bare TiN(100) surface, surface Ti atom (bonded to 5 N, and to N of the adsorbate; level with the adsorbate-free surface's top heavy atom; one of 3 alike) beside adsorbed atomic N, areal coverage of 0.86 per square nanometer; PBEsol ΔSCF on r²SCAN+rVV10 geometries (remark: its lab check passed, but had no case like this; its calibration, in a metal, may not carry over; a bond of the surface opens); binding energy Eb of the titanium 2p3/2 level with respect to the Fermi energy after calibration to one experimental line: 454.88 eV
TiN(001)/a-HfO2/TiN(001) MIM structure, Ti atom (bonded to 4 N at 2.00 to 2.12 Å and 1 O at 2.17 Å; 2.3 Å from the defect's centre; in the electrode's outer plane) at an N vacancy (in the electrode's outer plane) in a stack; PBEsol ΔSCF on r²SCAN geometries (remark: atoms' shifts narrowly missed their lab check; one small model of the interface; the stack has a lower, rebuilt form); binding energy of the titanium 2p3/2 core level from the Fermi energy, calibrated using one experimental line: 455.34 eV; Ti 2p BE shift vs. the mean BE inside the defect-free electrode: -0.27 eV; initial-state term of the Ti 2p XPS chemical shift, measured from the mean peak position within the electrode of the model without the defect: -0.24 eV; Ti 2p CLS, final-state part (ref. electrode interior mean, no defect): -0.03 eV